{"compound": "Hf2GeSiO8", "space_group": "I-4", "system": "neutral oxygen vacancy defect (Vac_O) (next to 1 Si), 24-atom cell", "method": "PBEsol", "greatest distance moved by any host atom [Å]": 0.217}
{"compound": "SrCu2Sb2", "space_group": "P4/nmm", "system": "neutral strontium self-interstitial (Sr_i), 30-atom cell", "method": "PBEsol", "greatest distance moved by any host atom [Å]": 2.516}
{"compound": "nickel oxide", "space_group": "R-3m", "system": "neutral hydrogen at an interstitial site (H_i), 28-atom cell", "method": "PBEsol", "greatest distance moved by any host atom [Å]": 0.283}
{"compound": "selenium", "space_group": "P3121", "system": "neutral selenium self-interstitial (Se_i), 27-atom cell", "method": "PBEsol", "greatest distance moved by any host atom [Å]": 1.355}
{"compound": "WMoSe2Te2", "space_group": "P3m1", "system": "neutral molybdenum self-interstitial (Mo_i), 24-atom cell", "method": "rev-vdW-DF2", "greatest distance moved by any host atom [Å]": 0.213}
{"compound": "CoAu3", "space_group": "Pm-3m", "system": "neutral boron at an interstitial site (B_i), 32-atom cell", "method": "PBEsol", "greatest distance moved by any host atom [Å]": 0.173}
{"compound": "HfTiO4", "space_group": "P21", "system": "neutral O interstitial, 24-atom cell", "method": "PBEsol", "greatest distance moved by any host atom [Å]": 0.603}
{"compound": "beta-silicon nitride", "system": "neutral oxygen at an interstitial site (O_i), 28-atom cell", "method": "PBEsol", "greatest distance moved by any host atom [Å]": 0.175}
{"compound": "Fe3Co2Ni", "space_group": "P4/mmm", "system": "neutral antisite cobalt on the nickel sublattice (Co_Ni), 24-atom cell", "method": "PBEsol", "greatest distance moved by any host atom [Å]": 0.018}
{"compound": "face-centered cubic copper", "system": "neutral nitrogen at an interstitial site (N_i), 27-atom cell", "method": "PBE", "greatest distance moved by any host atom [Å]": 0.111}
{"compound": "ordered GaSe0.75S0.25", "space_group": "Imm2", "system": "neutral selenium self-interstitial (Se_i), 32-atom cell", "method": "PBE+D3(BJ)", "remark": "doubtful: the cells may differ in a second way, such as a distortion that only some of them made, so their differences needn't come from the stated change", "greatest distance moved by any host atom [Å]": 1.243}
{"compound": "O'3-NaNiO2", "space_group": "C2/m", "system": "neutral O vacancy, 36-atom cell", "method": "PBEsol", "greatest distance moved by any host atom [Å]": 0.246}
{"compound": "cobalt antimony sulfide", "space_group": "P213", "system": "neutral sulfur self-interstitial (S_i), 24-atom cell", "method": "PBE", "greatest distance moved by any host atom [Å]": 1.508}
{"compound": "Hf3TaSe7Te", "space_group": "P3m1", "system": "neutral Ta interstitial, 36-atom cell", "method": "rVV10", "greatest distance moved by any host atom [Å]": 0.261}
{"compound": "ordered KI0.75Cl0.25", "space_group": "Pm-3m", "system": "neutral potassium self-interstitial (K_i), 32-atom cell", "method": "PBE", "greatest distance moved by any host atom [Å]": 1.107}
{"compound": "NiCo3Si8", "space_group": "Cmmm", "system": "neutral Si interstitial, 24-atom cell", "method": "PBEsol", "greatest distance moved by any host atom [Å]": 1.924}
{"compound": "Th3P4-type hafnium(IV) nitride", "system": "neutral lithium at an interstitial site (Li_i), 28-atom cell", "method": "r2SCAN", "greatest distance moved by any host atom [Å]": 0.191}
{"compound": "tetragonal barium titanate", "space_group": "P4mm", "system": "neutral titanium self-interstitial (Ti_i), under -1% of biaxial strain in the (001) plane, 40-atom cell", "method": "PBE", "greatest distance moved by any host atom [Å]": 0.572}
{"compound": "MgMnO3 ilmenite", "system": "neutral lithium at an interstitial site (Li_i), 40-atom cell", "method": "PBEsol", "greatest distance moved by any host atom [Å]": 0.134}
{"compound": "MgO", "space_group": "Fm-3m", "system": "neutral H interstitial, 32-atom cell", "method": "r2SCAN", "greatest distance moved by any host atom [Å]": 0.108}
{"compound": "Si2GeC", "space_group": "P-4m2", "system": "neutral hydrogen at an interstitial site (H_i), 32-atom cell", "method": "PBE", "greatest distance moved by any host atom [Å]": 1.393}
{"compound": "rock-salt TiN", "space_group": "Fm-3m", "system": "neutral O interstitial, 32-atom cell", "method": "r2SCAN", "greatest distance moved by any host atom [Å]": 0.305}
{"compound": "ZrPtSi", "space_group": "F-43m", "system": "neutral Li interstitial, 24-atom cell", "method": "PBEsol", "greatest distance moved by any host atom [Å]": 0.071}
{"compound": "barium", "space_group": "Im-3m", "system": "neutral carbon at an interstitial site (C_i), 32-atom cell", "method": "PBEsol", "greatest distance moved by any host atom [Å]": 0.505}